{"formula": "L12 Al3Sc Σ5 (310)[001] symmetric tilt boundary with W replacing Sc", "case": "1.89 solute atoms per nm²", "xc": "r2SCAN", "shortest W-Al distance [Å]": 2.71, "shortest W-Sc distance [Å]": 3.37, "expansion normal to the boundary, relative to the clean one [Å]": -0.12}